{"compound": "BaNi2PAs", "space_group": "P4mm", "system": "+1.6% uniaxial strain along [110]", "method": "DFT (PBE)", "average volume per atom [Å^3/atom]": 20}
{"compound": "W2MoS3Se3", "system": "sheet", "method": "DFT (PBEsol)", "computed band gap [eV]": 1.7}
{"compound": "BaGa2ZrO6", "space_group": "#123", "system": "cell parameters taken from BaAl2ZrO6", "method": "r2SCAN meta-GGA", "harmonic average of the effective mass of holes over crystal directions [m₀]": 1.091}
{"compound": "FeCoB2", "space_group": "I-4m2", "method": "DFT (PBE)", "lattice parameter a [Å]": 2.940, "c lattice constant [Å]": 14.71, "density ρ [g/cm³]": 7.127, "mean NN distance [Å]": 1.956}